Task: estimate the PET-OMat-S (machine-learned potential) result for Ga3NPAs (P3m1).
Answer: Hill-averaged shear modulus G_H 43.51 GPa, Hill Young's modulus E_H 110.3 GPa, C11 132.9 GPa, C12 50.69 GPa, C13 41.82 GPa and C33 179.9 GPa

Task: estimate the GGA-PBE result for trigonal CeAg₂As₂ (#164).
Answer: frequency of the lowest Γ-point optical mode (negative values denote imaginary frequencies) 68.42 1/cm